First-principles data

Formula	Case	Functional	Remark	Segregation energy from the sixth atomic layer to the fourth atomic layer (negative if favourable) [eV]
GaN (0001) face covered with adsorbed hydrogen	neutral As atom on N's site, H on three top atoms in four, 1.05 nm² cell	RPBE//r2SCAN+rVV10	r2SCAN+rVV10 missed its lab check; includes a rearrangement of the surface	-0.37